When NiVO4 (P-1, #2) is calculated with r2SCAN+U, the net moment is 0.00 μB/atom. We ran r2SCAN+rVV10 on NaLi2Co4Ga5 (P4/nmm, #129) and found that its net moment is 0.00 μB/atom.